First-principles data

| Formula | Symmetry | Theory | Result |
|---|---|---|---|
| ZrSc₂In | P4/mmm | PET-MAD-S 1.6 (machine-learned potential) | isotropic shear modulus μ (Hill approximation) 30.92 GPa; VRH Young's modulus 79.64 GPa; stiffness matrix element C11 105.6 GPa; stiffness matrix element C12 20.20 GPa; stiffness matrix element C13 59.32 GPa; stiffness matrix element C33 76.30 GPa |
| V₂MoTa₃C₆ | P4mm | PET-OMat-S (machine-learned potential) | isotropic shear modulus μ (Hill approximation) 172.9 GPa; VRH Young's modulus 435.1 GPa; stiffness matrix element C11 529.5 GPa; stiffness matrix element C12 233.9 GPa; stiffness matrix element C13 144.9 GPa; stiffness matrix element C33 591.3 GPa |
| AgOsY₂C | P4/mmm | MACE-MPA-0 (machine-learned potential) | isotropic shear modulus μ (Hill approximation) 55.66 GPa; VRH Young's modulus 143.7 GPa; stiffness matrix element C11 183.4 GPa; stiffness matrix element C12 38.22 GPa; stiffness matrix element C13 65.48 GPa; stiffness matrix element C33 401.3 GPa |
| TaPbO₃ | Pm3̄m | PET-MAD-S 1.6 (machine-learned potential) | isotropic shear modulus μ (Hill approximation) 76.88 GPa; VRH Young's modulus 203.9 GPa; stiffness matrix element C11 375.8 GPa; stiffness matrix element C12 105.4 GPa; stiffness matrix element C44 51.69 GPa; Poisson's ratio ν_H in the Hill approximation 0.326 |